- Mg3Ir2RhSn3 in #189: HSE06 density of states within about 0.4 eV of the Fermi level 0.343 states/eV per atom
- HfZr2CN2 in #139, Si_C defect, 1 in 5: AM05 density of states within about 0.4 eV of the Fermi level 0.277 states/eV per atom
- Sr2Pd5AuGa2 in #99: LDA density of states within about 0.4 eV of the Fermi level 0.355 states/eV per atom
- FeAuSb4 in #14: r2SCAN density of states within about 0.4 eV of the Fermi level 0.503 states/eV per atom, shear modulus (Hill average) 40.05 GPa, Young's modulus (Hill average) 103.8 GPa, Poisson's ratio (Hill average) 0.296, longitudinal speed of sound in a polycrystal 3.913 km/s, transverse speed of sound in a polycrystal 2.104 km/s
- ordered Zr0.375Ti0.625N in #22, B_N defect (site 2 of 5), 1 in 16: r2SCAN density of states within about 0.4 eV of the Fermi level 0.404 states/eV per atom
- Cu3Au-type MnPt3: OFR2 density of states within about 0.4 eV of the Fermi level 0.775 states/eV per atom, spin polarisation near the Fermi level 27.41 %, largest spin moment on one atom 3.864 μB; vs experimental value: ordered moment = 3.6 μB (for Mn)
- Sr2ZnGa3Al4 in #115, Cd_Ga defect (4-fold site), 1 in 12: r²SCAN+SOC density of states within about 0.4 eV of the Fermi level 0.241 states/eV per atom
- Ca8Mg4Pd11AuAs16 in I-4m2: r²SCAN+SOC density of states within about 0.4 eV of the Fermi level 0.342 states/eV per atom